Calculations on Y2CoCu (space group P4/mmm) with rSCAN (remark: not the ground state) yield a net spin moment of 0.18 μB per atom. Calculations on La2Co2SiGeP2 (space group P21/m) (spins ferromagnetic) with HSE yield a net spin moment of 0.39 μB per atom. With DFT-LDA, we obtain for ZrMn6GaPb5 (space group P-6m2) (remark: not the ground state) a net spin moment of 1.09 μB per atom. Calculations on UGeO4 (space group I41/amd) with GGA-PBEsol yield a net spin moment of 0.33 μB per atom. With GGA-PBEsol, we obtain for Mg7MnO8 (space group P4/mmm) (+1% uniaxial strain along [110]) a net spin moment of 0.31 μB per atom. With HSE, we obtain for Pt4Co4Si3Ge (space group Pm) a net spin moment of 0.45 μB per atom. Calculations on CoAl2SO8 (space group Cmmm) (+0.8% biaxial strain in the (001) plane) with r²SCAN-L yield a net spin moment of 0.08 μB per atom. With r²SCAN, we obtain for B1 USb a net spin moment of 1.44 μB per atom. Calculations on Cr7Ga (space group I4/mmm) with AM05 (remark: doubtful) yield a net spin moment of 0.28 μB per atom. Calculations on BaCoCu2 (space group R-3m) with r²SCAN yield a net spin moment of 0.53 μB per atom. Calculations on Fe2CoNiGe8 (space group Immm) with AM05 yield a net spin moment of 0.10 μB per atom. Calculations on MnAg3Se4 (space group I-42m) (spins alternating (101) planes) with HSE yield a net spin moment of 0.00 μB per atom.